In27Rb8Sb19 (#160); Boltzmann equation in r²SCAN+rVV10; coherence fraction κC/(κP + κC) at room temperature in vdW-corrected r2SCAN 27 %; ratio of κL in the most conductive direction to that in the least conductive at room temperature (Boltzmann transport, r²SCAN) 1.07; lattice contribution to the thermal conductivity along the least conducting axis at room temperature, calculated by solving the BTE with the r²SCAN functional 0.64 W/mK; r2SCAN+vdW average phonon linewidth-to-frequency ratio at room temperature 3.0 %; average lattice thermal conductivity at room temperature from the Boltzmann transport equation with r2SCAN 0.66 W/mK